Calculated properties

NaCl-type vanadium monohydride
functional: DFT (LDA)
density of states within about 0.2 eV of the Fermi level: 0.784 states/eV per atom
mean Fermi velocity: 3.138 10⁵ m/s

CuIrTi₂ (No. 123), same cell size and shape as Ti₂CoCu
functional: vdW-DF-C09
density of states within about 0.2 eV of the Fermi level: 0.827 states/eV per atom
mean Fermi velocity: 2.334 10⁵ m/s

Zr₅C₂N₃ (No. 166)
functional: DFT (PBE)
density of states within about 0.2 eV of the Fermi level: 0.238 states/eV per atom

AlPtMo₆ (No. 200)
functional: PBEsol+SOC
density of states within about 0.2 eV of the Fermi level: 0.537 states/eV per atom